[r2SCAN, initial state alone] Sr3GeS4 (space group Pmn2_1), element: S: mean S 2p3/2 core-electron binding energy (CEBE) neglecting final-state effects = 159.76 eV, range of initial-state S 2p3/2 binding energies across sites = 0.48 eV
[HSE06] CuBe2GaS4 (space group I-42m): calculated direct gap Eg^dir = 3.56 eV, calculated Eg (with SOC) = 3.38 eV
[r2SCAN] Hf4CN (space group Imma): D_calc = 12.95 g/cm3, energy relative to competing phases = 51 meV atom⁻¹, cohesive energy of the solid = 7.40 eV atom⁻¹, Fermi-level density of states = 0.60 per eV per atom
[a hydrogen-like model (on r2SCAN+rVV10's band mass)] Cs4SeCl2 (space group I4_1/amd), Ba-for-Cs substitution (BaCs) (remark: a hydrogen-like estimate): HSE06 ionization energy of the deepest defect level, measured from the nearer band edge = 0.16 eV, EC − ED of the dopant (HSE06) = 0.16 eV
[G0W0 with spin-orbit coupling] ScIn28Ga3O48 (space group P-1): calculated energy band gap = 3.06 eV
[r2SCAN] FePd2Cu (space group P4/mmm): volume per atom = 13.5 Å³/atom
[r2SCAN+rVV10] SrSi2B2O8 (space group P-1): heat of formation = -2.90 eV atom⁻¹
[r2SCAN] Na4CrO4 (space group P-1), (01-1) surface, slab: large: r2SCAN Ead(OH) = -1.18 eV, r2SCAN Ead(OOH) = 2.02 eV, E_ads(OH) − E_ads(OOH) (r2SCAN) = -3.201 eV
[r2SCAN+rVV10] MgZnSn2As4 (space group I-4): volume per atom = 26.1 Å³/atom
[r2SCAN] Sc4Ir3Zn (space group I4/mmm), (211) facet: E_vac − EF = 3.48 eV
[the study of a defect in DD-RSH-CAM (with r2SCAN's lattice and size correction)] Ruddlesden-Popper Ba2ZrO4 (space group I4/mmm), Zr antisite on the Ba site (ZrBa): donor ionisation energy EC − ED calculated with DD-RSH-CAM = 0.70 eV, DD-RSH-CAM energy separation between the deepest defect level and the nearer of the VBM and CBM = 0.80 eV
[r2SCAN] Hf4NbN5 (space group I4/m): γ (most stable face and termination) = 1.61 J m⁻², work function ϕ of the energetically favoured termination of the easiest-to-form crystal face = 2.23 eV